[DFT (PBE)] PbF4 (I4122): net moment = 0.0 μB/atom
[r2SCAN+rVV10] half-Heusler BiLaPt (F-43m): bulk modulus = 89 GPa